Simulation summary

cubic Y<sub>4</sub>Bi<sub>3</sub>Sb (yttrium bismuth antimonide) (No. 221), +4.5% shear, axes [110] and [001] | r2SCAN | stress in shear 0.989 GPa